* KSiBS4 (space group I222): DFT-HSE06 calculated band-gap energy 4.1 eV
* LiMnTe2 (space group I41/amd): DFT-r2SCAN calculated band-gap energy 0.0 eV
* TlBaPO₄ (space group Pnma, No. 62): an optimally tuned hybrid with spin-orbit coupling calculated band-gap energy 6.0 eV
* KTlF₄ (space group P2/c, No. 13): DFT-r2SCAN calculated band-gap energy 2.9 eV